First-principles data

TaNbV2O6 (R3, rhombohedral), Mo substitutional on vanadium (site 1 of 2), substitution level 1/8 by DFT-r2SCAN -> DOS near EF (about ±0.4 eV) 0.296 states/eV per atom, spin polarization near EF -11.92 %, net spin magnetization integrated over the cell 15 μB, highest spin moment of any atom 2.162 μB
ZrGa2 (Cmmm), (010) surface, 6.4 Å film by DFT-PBEsol (remark: doubtful) -> WF 4.1 eV
SnO2 (Pnma, orthorhombic), (100)-oriented surface, 9.2 Å thick film by DFT-r2SCAN -> IP 7.2 eV; vs measured: SnO2 (P42/mnm): ionisation energy 8.6 eV
CaPbOPo (P4/nmm, tetragonal) by DFT-r2SCAN -> atomic volume 27 Å^3/atom